Simulation summary

[r2SCAN+U] CoGaGeO5 [P21/c]: net spin moment = 0.00 μB/atom
[r²SCAN] tetragonal Fe2CuGe (iron copper germanide) [P4/mmm] (remark: the magnetic order is undecided): net spin moment = 0.00 μB/atom
[r²SCAN] Hf3Se [Cmcm]: net spin moment = 0.00 μB/atom
[r²SCAN] tetragonal TiTaFe4SnGe [P4/mmm]: net spin moment = 0.00 μB/atom
[r2SCAN+U] monoclinic VMo2O5 (vanadium molybdenum oxide) [Cc]: net spin moment = 0.25 μB/atom
[r²SCAN] tetragonal WO3 (tungsten oxide) [P4mm]: net spin moment = 0.00 μB/atom
[r2SCAN+U] orthorhombic NiCoIr2O6 (nickel cobalt iridium oxide) [Pmmm] (remark: the magnetic order is undecided): net spin moment = 0.10 μB/atom
[r²SCAN] monoclinic ZrMn2FeRh4Ga2 [C2/m]: net spin moment = 0.00 μB/atom
[r2SCAN+rVV10] monoclinic Bi2CoTe5 (bismuth cobalt telluride) [C2/m]: net spin moment = 0.00 μB/atom
[r²SCAN] tetragonal LaFeN2 (lanthanum iron nitride) [I-42d]: net spin moment = 0.00 μB/atom
[r2SCAN+U] orthorhombic MgNiZrO4 (magnesium nickel zirconium oxide) [Pmma]: net spin moment = 0.00 μB/atom
[r²SCAN] orthorhombic BaY2TiO6 (barium yttrium titanium oxide) [Pnma]: net spin moment = 0.00 μB/atom